Simulation summary

Li2In2TeSe3 in C2, no. 5 by r2SCAN+rVV10 → hole mass (at 17° from a) 0.33 m_e, hole mass (along b) 1.1 m_e, hole mass (at 17° from the normal to the ab plane) 4.1 m_e